[r²SCAN+rVV10] orthorhombic Mg2PoTe (space group Pbam, #55): volume = 34.9 Å³/atom
[G0W0@r²SCAN] CaZn2As2 (space group P-3m1): least direct gap by G0W0 from r2SCAN = 1.45 eV, excess of the least direct gap over the band gap by G0W0 from r2SCAN = 0.00 eV
[r²SCAN+rVV10] trigonal Th3Bi2O7Se2 (space group P-3m1, #164): energy of formation = -2.99 eV/atom
[r²SCAN] LaCu3Ru4O12 (space group Im-3): density = 7.37 g/cm³, energy above competing phases = 6 meV/atom, cohesive energy = 5.12 eV/atom, states at Fermi level = 0.36 per eV per atom
[r²SCAN+rVV10] CsSbTe2 (space group R-3m): shear modulus = 16.7 GPa, Young's modulus = 42 GPa
[r²SCAN] cubic NiCoMn2 (space group Fm-3m, #225): shear modulus = 109 GPa, Young's modulus = 274 GPa
[r²SCAN] hexagonal InRh (space group P6/mmm, #191): largest atomic moment = 0.28 μB, magnetisation = 0.00 T, size of the spin polarisation at Fermi level = 0.0 %, lead of parallel spins over the best other order = -9 meV per magnetic atom
[PBE+U] KFeO2 (space group P212121): density = 3.16 g/cm³
[r²SCAN] monoclinic Ag7MnO2 (space group C2/m, #12): volume = 15.3 Å³/atom
[r²SCAN+rVV10] CoTeO4 (space group I41md): density = 6.31 g/cm³, cohesive energy = 4.33 eV/atom, states at Fermi level = 0.239 per eV per atom
[a fit to the RPA's screening (on r²SCAN's bands)] monoclinic Ca2CN2Te (space group C2/m, #12): inverse range of the screening = 1.25 Å⁻¹
[r²SCAN] agmantinite (SnMnAg2S4): largest atomic moment = 4.18 μB, magnetisation = 0.00 T, lead of parallel spins over the best other order = -3 meV per magnetic atom
[r²SCAN+D4] Ag5BiSe4 (space group P2/m): volume = 22.4 Å³/atom
[r²SCAN] CaTi2O5 (space group Cmcm): energy of formation = -3.33 eV/atom
[r²SCAN] tetragonal LiKS (space group P4/nmm, #129): volume = 21.5 Å³/atom
[G0W0@r²SCAN] trigonal Al4Ga2O9 (space group P-3c1, #165), start: r²SCAN: least direct gap by G0W0 from r2SCAN = 7.88 eV, excess of the least direct gap over the band gap by G0W0 from r2SCAN = 0.05 eV